Crystal, Space group, System, Theory, Remark, HSE06-calculated migration energy E_m of H_i along the easiest route [eV]
CaMg₁₅O₁₆, "Cmmm, orthorhombic", "ion: H, by: interstitial, directions: 1", "HSE06 (on a learned potential's structures, which DFT didn't relax again where its forces were small, with any size correction from that potential's own relaxations, and in HSE06's lattice)", -, 0.17
Ba₂YNbO₆, "Fm3̄m, cubic", "ion: H, by: interstitial, directions: 1", "a search for hops corrected in HSE06 (with a learned potential, which alone relaxed some or all structures)", here with no correction for the supercell's size, 0.6
anatase TiO₂, "I4₁/amd, tetragonal", "ion: H, by: interstitial, directions: 1", "HSE06 (on a learned potential's structures, which DFT didn't relax again where its forces were small, with any size correction from that potential's own relaxations, and in HSE06's lattice)", -, 0.52
SrMnO₃, "Pm3̄m, cubic", "ion: H, by: interstitial, directions: 1", "a search for hops corrected in HSE06 (with a learned potential, which alone relaxed some or all structures)", -, 0.25
Li2SiO3, Cmc21, "ion: H, by: interstitial, directions: 1", "a search for hops corrected in HSE06 (with a learned potential, which alone relaxed some or all structures)", -, 0.34
GdAlO3 perovskite, Pnma, "ion: H, by: interstitial, directions: 1", "a search for hops corrected in HSE06 (with a learned potential, which alone relaxed some or all structures)", -, 0.51
LuOs₂SiC, "Cmcm, orthorhombic", "ion: H, by: interstitial, directions: 1", "a search for hops corrected in HSE06 (with a learned potential, which alone relaxed some or all structures)", -, 0.35
cubic BaZrO3, Pm-3m, "ion: H, by: interstitial, directions: 1", "HSE06 (on a learned potential's structures, which DFT didn't relax again where its forces were small, with any size correction from that potential's own relaxations, and in HSE06's lattice)", -, 0.39